| crystal | space group | case | theory | remark | result |
|---|---|---|---|---|---|
| monoclinic hafnium oxide | P21/c | Y_Hf-Cu_i, charge -1, spin 1/2, about C1 symmetry, nucleus: O with 1 Cu at 1.97 Å and 3 Hf at 2.12 to 2.16 Å, 1.97 Å from the atom with the most spin | r2SCAN on HSE06 geometries | this charge is never the stable one; in a test radical the isotropic part was over 25% off the all-electron value | isotropic ¹⁷O hyperfine coupling a -35.3 MHz; axial ¹⁷O hyperfine coupling b (A∥ = a + 2b) -12.5 MHz |
| a-SiO2 (4.1 OH/nm²) | - | reaction O-H* + O-B(OiPr)2* → (O)2B(OiPr)* + iPrOH (later ligand exchange; following O-H* + B(OiPr)3 → O-B(OiPr)2* + iPrOH; the grafted B is bonded to one O of the surface), simulation box cross-sectional area: 1.45 nm2 | HSE06-D3(BJ)//r2SCAN+rVV10 | one patch of a glass that a learned potential made | computed gap of the thin slab with its surface states (before the step) 7.06 eV; highest occupied level of the slab (before the step, relative to vacuum) -8.33 eV; lowest unoccupied level of the slab (before the step, relative to vacuum) -1.28 eV; computed gap of the thin slab with its surface states (at the transition state) 6.20 eV; computed gap of the thin slab with its surface states (after the step, with any gaseous product gone) 7.24 eV; highest occupied level of the slab (after the step, with any gaseous product gone, relative to vacuum) -8.60 eV |